compound  symmetry  system  functional  remark  result
YPdGa2  Cmcm  -  DFT (PBEsol)  -  density of states within about 0.4 eV of the Fermi level 0.424 states/eV per atom
GeSi3C3Sn  P3m1, No. 156  -  r2SCAN meta-GGA  -  density of states within about 0.4 eV of the Fermi level 0.114 states/eV per atom
Ca2Pt7ZnP3  I-4m2  -  rev-vdW-DF2  -  density of states within about 0.4 eV of the Fermi level 0.323 states/eV per atom
Y6AsSb5  C2/m  neutral Sb vacancy (site 1 of 3), 36-atom cell  mTASK  -  density of states within about 0.4 eV of the Fermi level 0.128 states/eV per atom
intermetallic NiPtAl  Pnma, No. 62  -  r2SCAN meta-GGA  -  density of states within about 0.4 eV of the Fermi level 0.497 states/eV per atom; shear modulus (Hill average) 59.46 GPa; Young's modulus (Hill average) 162.7 GPa; energy of mixing from Pt2Al and Ni2Al in the Pnma structure -21.16 meV/atom; Poisson's ratio (Hill average) 0.368; longitudinal speed of sound in a polycrystal 4.891 km/s
zirconium nickel silicide (Zr3Ni4Si2)  P31m, No. 157  neutral nickel on the zirconium site, 27-site supercell  AM05  -  density of states within about 0.4 eV of the Fermi level 0.780 states/eV per atom
nickel boride (Ni2B)  I4/mcm, No. 140  aluminum-on-boron substitution, with 25% aluminum  v2-sregTM  doubtful: the k-mesh, or the interpolation on it, may be too coarse  density of states within about 0.4 eV of the Fermi level 0.666 states/eV per atom
Mg2Ir5ZnB2  P4/mbm  Cu substituting for Ir (14-fold site), 1 in 20  r2SCAN meta-GGA  -  density of states within about 0.4 eV of the Fermi level 0.302 states/eV per atom
diamond-cubic Ge  -  substitutional zinc atom, 1 out of 54  GFN1-xTB (tight binding)  -  density of states within about 0.4 eV of the Fermi level 0.134 states/eV per atom
iridium oxide (IrO2)  Pa-3, No. 205  cadmium-on-iridium substitution, 1 out of 16  BLYP  doubtful: the average over energy may be far from the value at the Fermi level itself, and can even change the other way  density of states within about 0.4 eV of the Fermi level 0.615 states/eV per atom
NbNi2Te2Se  P21/m  -  rVV10  -  density of states within about 0.4 eV of the Fermi level 0.635 states/eV per atom; shear modulus (Hill average) 18.69 GPa; Young's modulus (Hill average) 48.46 GPa; Poisson's ratio (Hill average) 0.296
intermetallic MgSc3Pt2  Pmc2_1, No. 26  zirconium-on-scandium substitution (site 1 of 3), 1 out of 12  DFT (PBEsol)  -  density of states within about 0.4 eV of the Fermi level 0.817 states/eV per atom
Cu3Au-type Ni3Sn  -  iridium-on-nickel substitution, with 4.17% iridium  DFT (PBEsol)  -  density of states within about 0.4 eV of the Fermi level 0.885 states/eV per atom
Nb2CSi  P63/mmc  -  AM05  -  density of states within about 0.4 eV of the Fermi level 0.374 states/eV per atom
intermetallic Rh4NiAuGa2  P4/mmm, No. 123  -  DFT (PBEsol)  -  density of states within about 0.4 eV of the Fermi level 1.039 states/eV per atom; spin polarisation near the Fermi level -8.27 %; largest spin moment on one atom 0.684 μB
TiAl5  C2/m  Ge substituting for Al (site 1 of 3), 1 in 30  BEEF-vdW  -  density of states within about 0.4 eV of the Fermi level 0.630 states/eV per atom
Sn3Ge2Se10  P-3m1, No. 164  -  OFR2  -  density of states within about 0.4 eV of the Fermi level 0.292 states/eV per atom
calcium platinum gold oxide (CaPt2AuO6)  C2/m, No. 12  boron-on-oxygen substitution (3-fold site), 1 out of 18  HSE06 hybrid DFT  -  density of states within about 0.4 eV of the Fermi level 0.133 states/eV per atom
Hf2Zr2VSe10  C2/m  -  rVV10  -  density of states within about 0.4 eV of the Fermi level 0.337 states/eV per atom; spin polarisation near the Fermi level 60.77 %; largest spin moment on one atom 1.332 μB
cesium silver chloride (CsAgCl3)  I4/mmm, No. 139  -  DFT-LDA  doubtful  density of states within about 0.4 eV of the Fermi level 0.229 states/eV per atom
intermetallic CrPt3  P6_3/mmc, No. 194  -  DFT (PBEsol)  -  density of states within about 0.4 eV of the Fermi level 1.290 states/eV per atom; spin polarisation near the Fermi level 53.89 %; shear modulus (Hill average) 81.59 GPa; Young's modulus (Hill average) 221.8 GPa; elastic constant C11 420.0 GPa; elastic constant C12 191.3 GPa
tantalum aluminum germanide (Ta6AlGe)  Pm-3, No. 200  lead-on-aluminum substitution, 1 out of 4  r2SCAN+rVV10  -  density of states within about 0.4 eV of the Fermi level 0.945 states/eV per atom
AlGa2PAs2  C2/m, No. 12  -  DFT (PBEsol)  -  density of states within about 0.4 eV of the Fermi level 0.448 states/eV per atom; shear modulus (Hill average) 27.94 GPa; Young's modulus (Hill average) 75.76 GPa; energy of mixing from Al3PAs2 and Ga3PAs2 in the Immm structure 10.76 meV/atom; Poisson's ratio (Hill average) 0.356; longitudinal speed of sound in a polycrystal 4.808 km/s
Nb4Mn6SiGe  P-3m1, No. 164  -  PBEsol+SOC  -  density of states within about 0.4 eV of the Fermi level 1.071 states/eV per atom; largest spin moment on one atom 1.171 μB; largest orbital moment on one atom, in size 0.002 μB
intermetallic VPt8  I4/mmm, No. 139  -  HSE06 hybrid DFT  -  density of states within about 0.4 eV of the Fermi level 0.752 states/eV per atom
titanium tantalum germanide (TiTaGe)  I4/mmm, No. 139  zirconium-on-tantalum substitution, 1 out of 10  DFT-LDA  -  density of states within about 0.4 eV of the Fermi level 0.674 states/eV per atom
Pd3Se2  R3  -  HSE03  -  density of states within about 0.4 eV of the Fermi level 0.317 states/eV per atom
intermetallic La3YIn4  P4/mmm, No. 123  zinc-on-indium substitution (8-fold site), 1 out of 16  r2SCAN meta-GGA  -  density of states within about 0.4 eV of the Fermi level 0.623 states/eV per atom
Ru4SiGe  Pmn2_1, No. 31  -  r2SCAN meta-GGA  -  density of states within about 0.4 eV of the Fermi level 0.784 states/eV per atom; energy of mixing from Ru2Si and Ru2Ge in the Pnma structure 7.317 meV/atom
intermetallic YZnIn6  P4/mmm, No. 123  -  OFR2  -  density of states within about 0.4 eV of the Fermi level 0.492 states/eV per atom
Sc2Mn2FeCo3C2  Fmmm, No. 69  -  r2SCAN meta-GGA  -  density of states within about 0.4 eV of the Fermi level 0.638 states/eV per atom; spin polarisation near the Fermi level -18.21 %; largest spin moment on one atom 2.095 μB
intermetallic CaNiGa4  Pmma, No. 51  platinum-on-nickel substitution, 1 out of 4  HSE06 hybrid DFT  -  density of states within about 0.4 eV of the Fermi level 0.252 states/eV per atom